DFT results

Q: What does LAK ΔSCF on r2SCAN geometries give for an O atom (neighbours Zn at 1.85 Å (which has 3 O), Zn at 2.03 Å (4 O), Zn at 2.07 Å (4 O), In at 2.18 Å (5 O)) in amorphous oxide with a metal composition of In:Ga:Zn = 1:3:6 (quenched structure 8, no defects) (remark: not checked against measurements; a learned potential made the glass)?
A: The core-level O 1s binding-energy shift (relative to its element's mean in the defect-free film) is -0.02 eV.